Computed values

1. monoclinic Sn3Ge7Si6 in Cm: DFT-r2SCAN DOS within ~0.4 eV of EF 0.047 states/eV per atom
2. monoclinic Ni4Al in C2/m, substitutional Pb on the Al site, 1 in 6: BLYP DOS within ~0.4 eV of EF 1.300 states/eV per atom
3. MoCoPt14 in P4/mmm, neutral Pt vacancy (site 3 of 5), 32-atom cell: optPBE-vdW DOS within ~0.4 eV of EF 1.311 states/eV per atom, spin polarisation near the Fermi level -9.40 %, maximum local spin moment 1.973 Bohr magnetons
4. tetragonal Hf3ZrFe4 in P4/mmm, substitutional Os on the Fe site (next to 4 Hf and 4 Zr), 1 in 16: DFT-PBEsol DOS within ~0.4 eV of EF 0.606 states/eV per atom
5. trigonal Co3Ag2 in P3m1, substitutional Ni on the Co site (site 5 of 6), 16.7% Ni: SOGGA DOS within ~0.4 eV of EF 0.919 states/eV per atom, spin polarisation near the Fermi level -63.17 %, total magnetic moment per cell 9.309 Bohr magnetons, maximum local spin moment 1.831 Bohr magnetons
6. trigonal TaMo2 in P-3m1, neutral B in an interstitial position, 36-atom cell: HSEsol DOS within ~0.4 eV of EF 0.424 states/eV per atom
7. monoclinic LaGa3 in C2/m, substitutional Zn on the Ga site (site 3 of 3), 1 in 24: HSE12s DOS within ~0.4 eV of EF 0.199 states/eV per atom
8. cubic hafnium dodecaboride in Fm-3m: r²SCAN+SOC DOS within ~0.4 eV of EF 0.093 states/eV per atom